{"formula": "CdAl4Sb2As2Se", "sg": "Pm, #6", "xc": "r²SCAN", "remark": "doubtful: it includes the strain energy of another functional's geometry", "energy of mixing from CdAl4As4Se and CdAl4Sb4Se in the R3m structure [meV/atom]": 24.91}
{"formula": "CdAl4Sb3AsSe", "sg": "Pm, #6", "xc": "HSE06", "remark": "doubtful: it includes the strain energy of another functional's geometry", "energy of mixing from CdAl4As4Se and CdAl4Sb4Se in the R3m structure [meV/atom]": 15.34}